Calculated properties

Nb2O5 (diniobium pentoxide) [Pmma, no. 51], (001) biaxial strain, ε = +2% | r²SCAN+rVV10 | CBM effective mass 0.55 mₑ [experiment: unstrained Nb2O5 (phase not stated): electron mass 3 m_e (density-of-states)]
Sr2Zn4GeSi3 [P-4m2, no. 115] | PET-MAD-S 1.6 (machine-learned potential) (remark: without LO-TO splitting) | ω_max(Γ) 341 cm-1
Ba2Cu2Cd2Te5 [P1], P1 order with 56% unlike pairs | r²SCAN (remark: doubtful: it includes the strain energy of another functional's geometry) | total-energy difference E − E(ordered C2/m) 29.00 meV/atom
ScSe4 [P4/mcc, no. 124] | PBEsol (remark: without LO-TO splitting) | ω_max(Γ) 264 cm-1
Sr3HfSnO7 [I4mm, no. 107] | MACE-MPA-0 (machine-learned potential) | elastic constant C44 64.19 GPa | ν (Hill average) 0.261 | longitudinal sound velocity vl (polycrystalline) 6.046 km/s | transverse wave speed cT in a polycrystalline solid 3.440 km/s | Debye temperature from elastic constants 463.6 K
Ti6RuTeSe [P-6, no. 174] | PET-OMat-S (machine-learned potential) | polycrystalline shear modulus in the Voigt-Reuss-Hill approximation 42.63 GPa | VRH-averaged elastic modulus E 114.8 GPa | elastic constant C11 177.3 GPa | elastic constant C12 111.5 GPa | elastic constant C13 91.45 GPa | elastic constant C33 178.4 GPa
Mg2Cd3S5 [I-4m2] | CHGNet 0.3.0 (machine-learned potential) | mean atomic volume 25.0 Å³/atom
CaRh3Si2 [P6/mmm] | PET-MAD-S 1.6 (machine-learned potential) | polycrystalline shear modulus in the Voigt-Reuss-Hill approximation 96.39 GPa | VRH-averaged elastic modulus E 239.8 GPa | elastic constant C11 260.2 GPa | elastic constant C12 56.20 GPa | elastic constant C13 117.2 GPa | elastic constant C33 341.3 GPa